Relaxed structures from a DFT study of these cases:
- Mo(CO)6 adsorbed on a full inhibitor layer of (dimethylamino)dimethyl(octyl)silane (bound by SiMe2(nOct)(NMe2) → SiC12H28N* + ½ H2; 1.1 per nm²) on bare TiN(100)
- the reaction Mo(CO)6 → Mo(CO)5* + CO* at a full inhibitor layer of (dimethylamino)dimethyl(octyl)silane (bound by SiMe2(nOct)(NMe2) → SiC12H28N* + ½ H2; 1.1 per nm²) on bare TiN(100)
- Mo(CO)6 adsorbed on a full inhibitor layer of (dimethylamino)dimethyl(octyl)silane (bound by SiMe2(nOct)(NMe2) → SiC12H28N* + ½ H2; 1.1 per nm²), less one molecule per cell, on bare TiN(100)

They can include metastable forms and reference structures, such as a clean host or a free molecule. Learned potentials proposed many of the starting structures, and made any amorphous part.

A slab (C24H56N82Si2Ti80), relaxed in r2SCAN+rVV10 with the first 80 atoms held:
244
Lattice="13.3585 0 0 0 13.3585 0 0 0 25" pbc="T T F"
N 0 0 6
N 6.679 0 6
Ti 4.676 0.668 6
Ti 11.355 0.668 6
N 2.672 1.336 6
N 9.351 1.336 6
Ti 0.668 2.004 6
Ti 7.347 2.004 6
N 5.343 2.672 6
N 12.023 2.672 6
Ti 3.34 3.34 6
Ti 10.019 3.34 6
N 1.336 4.008 6
N 8.015 4.008 6
Ti 6.011 4.676 6
Ti 12.691 4.676 6
N 4.008 5.343 6
N 10.687 5.343 6
Ti 2.004 6.011 6
Ti 8.683 6.011 6
N 0 6.679 6
N 6.679 6.679 6
Ti 4.676 7.347 6
Ti 11.355 7.347 6
N 2.672 8.015 6
N 9.351 8.015 6
Ti 0.668 8.683 6
Ti 7.347 8.683 6
N 5.343 9.351 6
N 12.023 9.351 6
Ti 3.34 10.019 6
Ti 10.019 10.019 6
N 1.336 10.687 6
N 8.015 10.687 6
Ti 6.011 11.355 6
Ti 12.691 11.355 6
N 4.008 12.023 6
N 10.687 12.023 6
Ti 2.004 12.691 6
Ti 8.683 12.691 6
Ti 0 0 8.112
Ti 6.679 0 8.112
N 4.676 0.668 8.112
N 11.355 0.668 8.112
Ti 2.672 1.336 8.112
Ti 9.351 1.336 8.112
N 0.668 2.004 8.112
N 7.347 2.004 8.112
Ti 5.343 2.672 8.112
Ti 12.023 2.672 8.112
N 3.34 3.34 8.112
N 10.019 3.34 8.112
Ti 1.336 4.008 8.112
Ti 8.015 4.008 8.112
N 6.011 4.676 8.112
N 12.691 4.676 8.112
Ti 4.008 5.343 8.112
Ti 10.687 5.343 8.112
N 2.004 6.011 8.112
N 8.683 6.011 8.112
Ti 0 6.679 8.112
Ti 6.679 6.679 8.112
N 4.676 7.347 8.112
N 11.355 7.347 8.112
Ti 2.672 8.015 8.112
Ti 9.351 8.015 8.112
N 0.668 8.683 8.112
N 7.347 8.683 8.112
Ti 5.343 9.351 8.112
Ti 12.023 9.351 8.112
N 3.34 10.019 8.112
N 10.019 10.019 8.112
Ti 1.336 10.687 8.112
Ti 8.015 10.687 8.112
N 6.011 11.355 8.112
N 12.691 11.355 8.112
Ti 4.008 12.023 8.112
Ti 10.687 12.023 8.112
N 2.004 12.691 8.112
N 8.683 12.691 8.112
N 0 0.001 10.24
N 6.68 0.001 10.233
Ti 4.677 0.678 10.24
Ti 11.356 0.668 10.218
N 2.676 1.339 10.243
N 9.349 1.331 10.239
Ti 0.675 2.002 10.226
Ti 7.35 2.039 10.214
N 5.348 2.669 10.247
N 12.018 2.673 10.242
Ti 3.361 3.337 10.236
Ti 9.998 3.352 10.232
N 1.34 4.008 10.237
Ti 6.025 4.653 10.221
Ti 12.685 4.679 10.225
N 4.013 5.347 10.237
N 10.684 5.344 10.245
Ti 2.002 6.018 10.226
Ti 8.677 5.982 10.234
N 0 6.679 10.234
N 6.68 6.681 10.235
Ti 11.36 7.342 10.226
Ti 4.675 7.361 10.243
N 2.676 8.018 10.242
N 9.349 8.009 10.24
Ti 0.675 8.678 10.226
Ti 7.346 8.717 10.214
N 12.018 9.352 10.24
Ti 3.358 10.018 10.24
Ti 9.995 10.029 10.226
N 1.338 10.688 10.236
Ti 6.021 11.331 10.224
Ti 12.684 11.357 10.221
N 4.013 12.026 10.237
N 10.684 12.023 10.246
Ti 2.006 12.697 10.223
Ti 8.673 12.662 10.227
N 8.014 4.009 10.258
N 5.345 9.349 10.256
N 8.011 10.688 10.252
Ti -0.001 0.003 12.234
Ti 2.678 1.344 12.249
Ti 9.365 1.338 12.222
Ti 12.027 2.669 12.232
Ti 1.33 4.008 12.221
Ti 3.999 5.348 12.239
Ti 10.684 5.337 12.249
Ti 0.005 6.683 12.24
Ti 6.682 6.679 12.215
Ti 9.365 8.015 12.222
Ti 12.022 9.352 12.227
Ti 1.328 10.691 12.221
Ti 3.994 12.029 12.242
Ti 10.678 12.021 12.243
Ti 6.685 13.352 12.212
N 7.367 1.98 12.279
Ti 5.364 2.669 12.335
N 5.993 4.697 12.301
Ti 2.677 8.023 12.25
N 7.363 8.659 12.283
N 5.992 11.377 12.306
N 4.686 0.669 12.388
N 11.357 0.665 12.391
N 0.667 2.009 12.395
N 3.345 3.348 12.377
N 10.02 3.332 12.407
N 12.695 4.671 12.374
N 2.002 6.013 12.38
N 8.678 6.012 12.407
N 4.684 7.349 12.395
N 11.357 7.35 12.385
N 0.666 8.694 12.375
Ti 5.354 9.36 12.352
N 3.337 10.024 12.389
N 10.018 10.011 12.399
Ti 8.004 10.664 12.446
N 12.688 11.354 12.389
N 1.996 12.695 12.389
N 8.68 12.691 12.399
Ti 7.999 3.992 12.459
H 7.372 1.168 14.486
H 4.862 5.505 14.533
H 7.327 7.849 14.519
N 6.037 2.793 14.615
C 7.224 3.746 14.586
H 11.38 5.867 14.614
C 7.291 10.426 14.563
H 3.173 11.463 14.58
H 4.763 12.289 14.562
H 2.569 2.5 14.651
H 3.144 5.038 14.71
H 0.023 7.525 14.657
N 6.061 9.526 14.656
H 3.034 7.596 14.774
H 2.086 9.087 14.842
H 3.679 1.162 14.895
H 6.882 4.745 14.886
H 0.853 5.99 14.95
H 6.996 11.444 14.854
H 5.734 0.731 15.036
H 5.659 7.481 15.037
C 6.52 1.486 15.095
C 6.482 8.192 15.123
C 4.127 5.03 15.194
H 9.018 6.299 15.207
C 4.061 11.708 15.172
H 12.224 4.513 15.341
H 8.011 10.088 15.324
C 3.258 2.051 15.381
H 7.927 3.42 15.366
C 0.396 6.855 15.449
C 2.55 8.309 15.461
Si 4.664 3.292 15.645
C 11.655 5.418 15.583
Si 4.895 10.177 15.841
H 9.964 4.139 15.911
H 3.735 12.362 15.985
H 6.879 1.541 16.132
H 4.053 5.672 16.077
H 6.834 8.206 16.165
H 0.816 3.003 16.335
C 10.376 5.06 16.335
C 9.314 6.151 16.25
C 12.576 6.396 16.304
C 1.458 7.593 16.26
H 1.834 0.774 16.393
C 3.603 8.92 16.39
C 2.456 1.648 16.621
H 9.675 7.106 16.639
H 12.011 7.275 16.633
H 8.418 5.879 16.812
H 1.93 6.881 16.949
H 4.125 8.116 16.926
H 0.962 8.338 16.895
C 1.549 2.767 17.119
H 12.955 5.916 17.214
H 3.071 9.469 17.181
H 2.133 3.686 17.267
H 6.452 11.509 17.265
H 3.13 1.34 17.43
C 5.207 3.301 17.439
H 10.614 4.843 17.383
C 5.792 10.654 17.418
H 6.107 3.912 17.553
H 5.429 2.304 17.826
H 6.399 9.839 17.818
H 12.516 3.707 18.043
H 4.431 3.734 18.076
H 5.062 10.926 18.186
H 0.275 1.481 18.282
C 0.825 2.421 18.413
C 13.22 3.512 18.858
H 0.418 4.446 19.001
H 1.571 2.232 19.194
H 11.787 2.317 19.925
C 12.428 3.184 20.122
H 11.755 4.021 20.34
H 1.628 4.192 20.954
H 0.496 1.98 21.212
C 13.28 2.9 21.359
C 0.867 4.039 21.722
H 0.322 4.979 21.837
H 12.611 2.702 22.202
H 1.386 3.838 22.66

A slab (C18H28MoN81O6SiTi80), relaxed in r2SCAN+rVV10 with the first 80 atoms held:
215
Lattice="13.3585 0 0 0 13.3585 0 0 0 25" pbc="T T F"
N 0 0 6
N 6.679 0 6
Ti 4.676 0.668 6
Ti 11.355 0.668 6
N 2.672 1.336 6
N 9.351 1.336 6
Ti 0.668 2.004 6
Ti 7.347 2.004 6
N 5.343 2.672 6
N 12.023 2.672 6
Ti 3.34 3.34 6
Ti 10.019 3.34 6
N 1.336 4.008 6
N 8.015 4.008 6
Ti 6.011 4.676 6
Ti 12.691 4.676 6
N 4.008 5.343 6
N 10.687 5.343 6
Ti 2.004 6.011 6
Ti 8.683 6.011 6
N 0 6.679 6
N 6.679 6.679 6
Ti 4.676 7.347 6
Ti 11.355 7.347 6
N 2.672 8.015 6
N 9.351 8.015 6
Ti 0.668 8.683 6
Ti 7.347 8.683 6
N 5.343 9.351 6
N 12.023 9.351 6
Ti 3.34 10.019 6
Ti 10.019 10.019 6
N 1.336 10.687 6
N 8.015 10.687 6
Ti 6.011 11.355 6
Ti 12.691 11.355 6
N 4.008 12.023 6
N 10.687 12.023 6
Ti 2.004 12.691 6
Ti 8.683 12.691 6
Ti 0 0 8.112
Ti 6.679 0 8.112
N 4.676 0.668 8.112
N 11.355 0.668 8.112
Ti 2.672 1.336 8.112
Ti 9.351 1.336 8.112
N 0.668 2.004 8.112
N 7.347 2.004 8.112
Ti 5.343 2.672 8.112
Ti 12.023 2.672 8.112
N 3.34 3.34 8.112
N 10.019 3.34 8.112
Ti 1.336 4.008 8.112
Ti 8.015 4.008 8.112
N 6.011 4.676 8.112
N 12.691 4.676 8.112
Ti 4.008 5.343 8.112
Ti 10.687 5.343 8.112
N 2.004 6.011 8.112
N 8.683 6.011 8.112
Ti 0 6.679 8.112
Ti 6.679 6.679 8.112
N 4.676 7.347 8.112
N 11.355 7.347 8.112
Ti 2.672 8.015 8.112
Ti 9.351 8.015 8.112
N 0.668 8.683 8.112
N 7.347 8.683 8.112
Ti 5.343 9.351 8.112
Ti 12.023 9.351 8.112
N 3.34 10.019 8.112
N 10.019 10.019 8.112
Ti 1.336 10.687 8.112
Ti 8.015 10.687 8.112
N 6.011 11.355 8.112
N 12.691 11.355 8.112
Ti 4.008 12.023 8.112
Ti 10.687 12.023 8.112
N 2.004 12.691 8.112
N 8.683 12.691 8.112
N 6.682 0.006 10.234
Ti 4.68 0.677 10.238
Ti 11.361 0.668 10.22
N 2.677 1.339 10.245
N 9.35 1.337 10.236
Ti 0.671 2 10.222
Ti 7.343 2.038 10.214
N 12.018 2.672 10.241
Ti 3.361 3.34 10.241
Ti 9.996 3.349 10.227
N 1.34 4.007 10.239
Ti 6.027 4.662 10.228
Ti 12.686 4.672 10.223
N 4.011 5.342 10.24
N 10.684 5.342 10.247
Ti 2.004 6.017 10.226
Ti 8.674 5.985 10.226
N 6.676 6.68 10.242
N 13.354 6.678 10.239
Ti 4.66 7.345 10.239
Ti 11.349 7.346 10.222
N 2.67 8.015 10.239
N 9.348 8.01 10.241
Ti 0.679 8.677 10.227
Ti 7.35 8.686 10.222
N 5.342 9.348 10.242
N 12.025 9.349 10.24
Ti 3.342 10.017 10.236
Ti 10.02 10.023 10.219
N 1.336 10.687 10.242
N 8.011 10.688 10.239
Ti 5.997 11.356 10.226
Ti 12.687 11.357 10.225
N 4.01 12.025 10.241
N 10.688 12.024 10.234
Ti 2.019 12.689 10.233
Ti 8.686 12.688 10.222
N 0.007 13.356 10.238
N 5.346 2.673 10.256
N 8.013 4.01 10.254
Ti 2.677 1.34 12.241
Ti 9.363 1.335 12.22
Ti 12.026 2.668 12.232
Ti 1.329 4.005 12.228
Ti 10.678 5.34 12.244
Ti 6.687 6.691 12.235
Ti 13.35 6.675 12.231
Ti 9.352 8.019 12.232
Ti 12.022 9.349 12.23
Ti 5.342 9.352 12.238
Ti 1.336 10.689 12.231
Ti 8.016 10.687 12.232
Ti 10.685 12.02 12.235
Ti 0 13.357 12.234
Ti 6.682 13.351 12.219
N 7.367 1.982 12.278
N 5.995 4.701 12.308
Ti 4 5.349 12.251
Ti 2.658 8.009 12.278
Ti 4.012 12.035 12.283
N 4.688 0.674 12.382
N 11.358 0.667 12.379
N 0.668 2.004 12.383
Ti 5.368 2.678 12.351
N 3.34 3.339 12.388
N 10.019 3.334 12.397
N 12.687 4.672 12.39
N 1.99 6.003 12.369
N 8.679 6.013 12.395
N 11.351 7.345 12.39
N 4.682 7.352 12.385
N 0.654 8.686 12.373
N 7.35 8.688 12.371
N 3.335 10.021 12.372
N 10.017 10.016 12.385
N 6.023 11.353 12.37
N 12.691 11.351 12.383
N 1.998 12.694 12.386
N 8.687 12.694 12.378
Ti 8.007 3.997 12.456
H 7.421 1.219 14.517
H 3.233 4.936 14.507
N 6.091 2.841 14.629
C 7.299 3.761 14.572
O 2.561 7.981 14.622
O 4.193 11.917 14.634
H 4.863 5.675 14.671
H 10.576 11.484 14.684
H 3.653 1.482 14.79
H 12.654 12.8 14.829
H 1.456 0.548 14.93
H 6.994 4.766 14.887
H 5.755 0.764 14.961
H 8.27 12.445 14.973
H 10.439 0.606 15.066
C 6.539 1.513 15.093
H 12.719 1.929 15.091
H 1.708 3.042 15.086
C 4.104 5.056 15.162
H 8.028 3.413 15.318
O 6.885 7.588 15.252
C 4.463 11.005 15.302
C 3.294 8.488 15.363
H 8.369 10.804 15.619
C 3.518 2.037 15.732
Si 4.802 3.414 15.728
C 6.113 8.33 15.668
C 8.732 11.829 15.747
C 10.248 11.895 15.654
C 1.198 1.094 15.85
C 10.831 13.291 15.841
C 12.352 13.273 15.778
C 13.045 1.264 15.905
C 2.033 2.37 15.893
H 3.751 5.629 16.024
H 6.846 1.525 16.148
H 10.694 11.222 16.396
H 3.804 1.32 16.514
Mo 4.609 9.418 16.579
H 12.732 12.605 16.561
H 1.514 0.439 16.673
H 8.384 12.183 16.719
H 10.502 0.341 16.804
H 12.75 1.753 16.841
H 1.851 2.907 16.832
C 5.481 3.679 17.45
H 6.238 4.467 17.46
C 3.071 10.304 17.609
C 5.978 10.411 17.779
H 5.926 2.778 17.876
C 4.522 7.864 17.927
H 4.674 3.995 18.117
O 2.212 10.791 18.187
O 6.7 10.964 18.472
O 4.445 7.003 18.679

A slab (C18H28MoN81O6SiTi80), relaxed in r2SCAN+rVV10 with the first 80 atoms held:
215
Lattice="13.3585 0 0 0 13.3585 0 0 0 25" pbc="T T F"
N 0 0 6
N 6.679 0 6
Ti 4.676 0.668 6
Ti 11.355 0.668 6
N 2.672 1.336 6
N 9.351 1.336 6
Ti 0.668 2.004 6
Ti 7.347 2.004 6
N 5.343 2.672 6
N 12.023 2.672 6
Ti 3.34 3.34 6
Ti 10.019 3.34 6
N 1.336 4.008 6
N 8.015 4.008 6
Ti 6.011 4.676 6
Ti 12.691 4.676 6
N 4.008 5.343 6
N 10.687 5.343 6
Ti 2.004 6.011 6
Ti 8.683 6.011 6
N 0 6.679 6
N 6.679 6.679 6
Ti 4.676 7.347 6
Ti 11.355 7.347 6
N 2.672 8.015 6
N 9.351 8.015 6
Ti 0.668 8.683 6
Ti 7.347 8.683 6
N 5.343 9.351 6
N 12.023 9.351 6
Ti 3.34 10.019 6
Ti 10.019 10.019 6
N 1.336 10.687 6
N 8.015 10.687 6
Ti 6.011 11.355 6
Ti 12.691 11.355 6
N 4.008 12.023 6
N 10.687 12.023 6
Ti 2.004 12.691 6
Ti 8.683 12.691 6
Ti 0 0 8.112
Ti 6.679 0 8.112
N 4.676 0.668 8.112
N 11.355 0.668 8.112
Ti 2.672 1.336 8.112
Ti 9.351 1.336 8.112
N 0.668 2.004 8.112
N 7.347 2.004 8.112
Ti 5.343 2.672 8.112
Ti 12.023 2.672 8.112
N 3.34 3.34 8.112
N 10.019 3.34 8.112
Ti 1.336 4.008 8.112
Ti 8.015 4.008 8.112
N 6.011 4.676 8.112
N 12.691 4.676 8.112
Ti 4.008 5.343 8.112
Ti 10.687 5.343 8.112
N 2.004 6.011 8.112
N 8.683 6.011 8.112
Ti 0 6.679 8.112
Ti 6.679 6.679 8.112
N 4.676 7.347 8.112
N 11.355 7.347 8.112
Ti 2.672 8.015 8.112
Ti 9.351 8.015 8.112
N 0.668 8.683 8.112
N 7.347 8.683 8.112
Ti 5.343 9.351 8.112
Ti 12.023 9.351 8.112
N 3.34 10.019 8.112
N 10.019 10.019 8.112
Ti 1.336 10.687 8.112
Ti 8.015 10.687 8.112
N 6.011 11.355 8.112
N 12.691 11.355 8.112
Ti 4.008 12.023 8.112
Ti 10.687 12.023 8.112
N 2.004 12.691 8.112
N 8.683 12.691 8.112
N 6.679 0.006 10.233
Ti 4.683 0.682 10.236
Ti 11.376 0.661 10.225
N 2.677 1.337 10.243
N 9.353 1.333 10.236
Ti 0.668 1.99 10.228
Ti 7.342 2.034 10.215
N 12.017 2.67 10.241
Ti 9.995 3.343 10.229
Ti 3.362 3.353 10.233
N 1.34 4.007 10.237
Ti 6.028 4.655 10.224
Ti 12.686 4.667 10.221
N 4.013 5.346 10.233
N 10.685 5.34 10.246
Ti 2.004 6.023 10.227
Ti 8.677 5.981 10.223
N 6.678 6.678 10.235
N 13.356 6.683 10.244
Ti 4.661 7.347 10.224
Ti 11.351 7.35 10.227
N 2.668 8.019 10.238
N 9.349 8.006 10.24
Ti 0.673 8.705 10.245
Ti 7.357 8.686 10.216
N 5.338 9.35 10.241
Ti 3.317 10.026 10.241
Ti 10.027 10.018 10.227
N 8.015 10.688 10.234
Ti 12.713 11.34 10.243
Ti 6.003 11.354 10.22
N 10.69 12.022 10.236
Ti 2.001 12.664 10.237
Ti 8.675 12.691 10.217
N 0.006 13.351 10.248
N 5.345 2.674 10.253
N 8.013 4.006 10.254
N 12.024 9.348 10.256
N 1.334 10.689 10.277
N 4.01 12.026 10.254
Ti 6.681 -0.001 12.222
Ti 2.682 1.342 12.234
Ti 9.366 1.329 12.226
Ti 12.024 2.676 12.238
Ti 1.338 4.002 12.231
Ti 10.674 5.338 12.242
Ti 4.007 5.355 12.241
Ti 6.687 6.684 12.215
Ti 13.356 6.666 12.232
Ti 9.344 8.016 12.232
Ti 5.352 9.346 12.228
Ti 8.012 10.686 12.225
Ti 10.678 12.018 12.237
Ti 13.344 0.042 12.333
N 7.362 1.976 12.283
N 6 4.702 12.304
Ti 2.676 8.008 12.285
Ti 11.999 9.324 12.294
N 12.622 11.337 12.288
Ti 4.042 12.025 12.288
N 2.062 12.738 12.282
N 4.688 0.677 12.38
N 11.349 0.667 12.362
N 0.673 2.013 12.389
Ti 5.352 2.686 12.355
N 3.346 3.349 12.382
N 10.015 3.332 12.401
N 12.687 4.676 12.371
N 1.996 6.003 12.362
N 8.675 6.007 12.396
N 11.345 7.332 12.384
N 4.691 7.353 12.351
N 0.655 8.664 12.361
N 7.349 8.681 12.384
N 3.362 10.019 12.36
N 10.003 10.013 12.379
N 6.023 11.351 12.379
N 8.678 12.691 12.366
Ti 7.998 3.982 12.463
Ti 1.318 10.725 12.481
C 0.805 11.777 14.232
O 0.261 12.881 14.37
H 7.077 1.041 14.518
H 3.481 5.379 14.471
O 2.709 7.931 14.547
N 5.994 2.853 14.606
C 7.285 3.666 14.565
H 10.92 12.33 14.64
H 11.863 1.286 14.73
H 5.201 5.857 14.657
H 9.465 1.145 14.823
H 12.727 3.727 14.786
H 1.794 3.912 14.8
O 12.102 9.358 14.76
O 3.971 11.961 14.764
H 3.144 1.874 14.902
H 7.088 4.666 14.975
C 2.225 8.898 15.004
H 5.388 0.868 15.068
C 6.279 1.496 15.118
C 4.364 5.338 15.125
H 9.225 12.064 15.146
H 8.002 3.194 15.25
C 13.025 9.725 15.373
C 3.123 11.435 15.372
C 10.171 12.536 15.42
H 0.629 1.741 15.519
C 10.044 0.679 15.64
C 11.41 1.339 15.726
C 3.194 2.572 15.749
Si 4.775 3.604 15.688
H 10.601 3.341 15.787
C 1.92 3.428 15.784
C 12.749 3.477 15.858
Mo 1.46 10.455 15.934
H 4.069 5.947 15.984
H 6.653 1.52 16.149
C 0.651 2.656 16.119
C 11.436 2.778 16.223
H 10.555 12.044 16.317
H 12.057 0.726 16.358
H 12.817 4.44 16.379
H 9.458 0.873 16.546
H 2.034 4.262 16.488
H 3.228 1.939 16.645
C 0.748 12.003 17.134
H 0.688 2.336 17.168
H 11.288 2.794 17.308
C 5.465 3.732 17.422
H 6.366 4.347 17.459
C 1.928 9.491 17.658
O 0.389 12.839 17.824
H 5.7 2.759 17.856
H 4.718 4.202 18.068
O 2.194 8.943 18.631

A slab (C18H28MoN81O6SiTi80), relaxed in r2SCAN+rVV10 with the first 80 atoms held:
215
Lattice="13.3585 0 0 0 13.3585 0 0 0 25" pbc="T T F"
N 0 0 6
N 6.679 0 6
Ti 4.676 0.668 6
Ti 11.355 0.668 6
N 2.672 1.336 6
N 9.351 1.336 6
Ti 0.668 2.004 6
Ti 7.347 2.004 6
N 5.343 2.672 6
N 12.023 2.672 6
Ti 3.34 3.34 6
Ti 10.019 3.34 6
N 1.336 4.008 6
N 8.015 4.008 6
Ti 6.011 4.676 6
Ti 12.691 4.676 6
N 4.008 5.343 6
N 10.687 5.343 6
Ti 2.004 6.011 6
Ti 8.683 6.011 6
N 0 6.679 6
N 6.679 6.679 6
Ti 4.676 7.347 6
Ti 11.355 7.347 6
N 2.672 8.015 6
N 9.351 8.015 6
Ti 0.668 8.683 6
Ti 7.347 8.683 6
N 5.343 9.351 6
N 12.023 9.351 6
Ti 3.34 10.019 6
Ti 10.019 10.019 6
N 1.336 10.687 6
N 8.015 10.687 6
Ti 6.011 11.355 6
Ti 12.691 11.355 6
N 4.008 12.023 6
N 10.687 12.023 6
Ti 2.004 12.691 6
Ti 8.683 12.691 6
Ti 0 0 8.112
Ti 6.679 0 8.112
N 4.676 0.668 8.112
N 11.355 0.668 8.112
Ti 2.672 1.336 8.112
Ti 9.351 1.336 8.112
N 0.668 2.004 8.112
N 7.347 2.004 8.112
Ti 5.343 2.672 8.112
Ti 12.023 2.672 8.112
N 3.34 3.34 8.112
N 10.019 3.34 8.112
Ti 1.336 4.008 8.112
Ti 8.015 4.008 8.112
N 6.011 4.676 8.112
N 12.691 4.676 8.112
Ti 4.008 5.343 8.112
Ti 10.687 5.343 8.112
N 2.004 6.011 8.112
N 8.683 6.011 8.112
Ti 0 6.679 8.112
Ti 6.679 6.679 8.112
N 4.676 7.347 8.112
N 11.355 7.347 8.112
Ti 2.672 8.015 8.112
Ti 9.351 8.015 8.112
N 0.668 8.683 8.112
N 7.347 8.683 8.112
Ti 5.343 9.351 8.112
Ti 12.023 9.351 8.112
N 3.34 10.019 8.112
N 10.019 10.019 8.112
Ti 1.336 10.687 8.112
Ti 8.015 10.687 8.112
N 6.011 11.355 8.112
N 12.691 11.355 8.112
Ti 4.008 12.023 8.112
Ti 10.687 12.023 8.112
N 2.004 12.691 8.112
N 8.683 12.691 8.112
N 6.68 0.006 10.233
Ti 4.684 0.682 10.237
Ti 11.376 0.663 10.223
N 2.677 1.338 10.243
N 9.353 1.332 10.229
Ti 0.667 1.989 10.23
Ti 7.343 2.033 10.214
N 12.018 2.67 10.242
Ti 9.996 3.341 10.227
Ti 3.361 3.352 10.233
N 1.34 4.006 10.241
Ti 6.027 4.656 10.223
Ti 12.685 4.665 10.225
N 4.012 5.347 10.233
N 10.685 5.339 10.246
Ti 2.004 6.024 10.228
Ti 8.678 5.983 10.222
N 6.678 6.679 10.235
N 13.356 6.682 10.245
Ti 4.66 7.347 10.225
Ti 11.352 7.35 10.226
N 2.668 8.019 10.239
N 9.349 8.006 10.239
Ti 0.674 8.705 10.246
Ti 7.357 8.686 10.216
N 5.337 9.35 10.242
Ti 3.315 10.026 10.243
Ti 10.025 10.015 10.225
N 8.016 10.688 10.235
Ti 12.716 11.34 10.24
Ti 6.004 11.353 10.221
N 10.691 12.021 10.238
Ti 2.002 12.664 10.236
Ti 8.675 12.692 10.218
N 0.007 13.352 10.247
N 5.345 2.674 10.253
N 8.013 4.006 10.25
N 12.024 9.348 10.255
N 1.335 10.689 10.279
N 4.01 12.026 10.255
Ti 2.684 1.344 12.235
Ti 9.367 1.326 12.222
Ti 12.02 2.673 12.246
Ti 1.334 4.002 12.232
Ti 10.677 5.339 12.24
Ti 4.006 5.354 12.243
Ti 6.686 6.683 12.215
Ti 13.355 6.665 12.234
Ti 9.343 8.015 12.231
Ti 5.353 9.346 12.229
Ti 8.014 10.687 12.227
Ti 10.682 12.017 12.231
Ti 6.682 13.357 12.223
Ti 13.344 0.042 12.331
N 7.364 1.976 12.276
N 6.001 4.702 12.303
Ti 2.676 8.01 12.287
Ti 11.999 9.322 12.292
N 12.62 11.336 12.291
Ti 4.041 12.025 12.288
N 2.063 12.739 12.286
N 4.69 0.678 12.38
N 11.35 0.665 12.358
N 0.674 2.013 12.39
Ti 5.358 2.688 12.352
N 10.012 3.333 12.381
N 3.345 3.35 12.383
N 12.686 4.673 12.391
N 1.995 6.003 12.363
N 8.676 6.007 12.395
N 11.345 7.331 12.381
N 4.69 7.353 12.353
N 0.654 8.664 12.36
N 7.349 8.681 12.384
N 3.362 10.021 12.362
N 10.004 10.013 12.379
N 6.023 11.351 12.381
N 8.681 12.687 12.374
Ti 8.005 3.986 12.452
Ti 1.313 10.733 12.49
C 0.786 11.798 14.235
O 0.243 12.903 14.372
H 7.113 1.043 14.502
H 9.356 1.102 14.531
H 3.473 5.312 14.464
O 2.709 7.939 14.547
N 6.033 2.855 14.6
C 7.318 3.673 14.555
H 5.168 5.868 14.677
H 11.903 1.632 14.783
H 3.189 1.928 14.827
O 12.089 9.328 14.755
O 3.951 11.983 14.787
H 11.133 12.666 14.84
H 10.742 2.962 14.937
H 5.422 0.868 15.042
H 7.113 4.673 14.958
C 2.226 8.911 14.996
C 6.314 1.494 15.101
C 4.348 5.31 15.131
H 8.039 3.211 15.242
H 1.811 3.96 15.169
H 0.608 1.813 15.419
C 11.099 2.039 15.413
C 13.016 9.701 15.359
C 3.098 11.459 15.39
C 9.962 1.024 15.45
H 9.562 12.249 15.572
C 10.409 12.938 15.617
Si 4.824 3.592 15.694
C 3.297 2.5 15.76
H 12.762 4.037 15.916
Mo 1.434 10.456 15.926
C 2.021 3.303 16.028
H 4.014 5.9 15.989
H 6.681 1.506 16.135
H 9.26 1.295 16.247
C 0.801 2.438 16.297
H 3.427 1.751 16.551
H 10.915 12.785 16.573
C 12.926 3.252 16.668
C 11.665 2.398 16.782
H 2.175 3.982 16.877
H 1.028 1.745 17.115
C 0.593 11.929 17.132
H 11.896 1.49 17.347
H 10.894 2.933 17.348
C 5.531 3.753 17.418
H 6.391 4.424 17.444
H 13.115 3.771 17.614
C 1.909 9.498 17.651
H 5.836 2.795 17.843
O 0.11 12.697 17.825
H 4.767 4.171 18.08
O 2.179 8.95 18.623
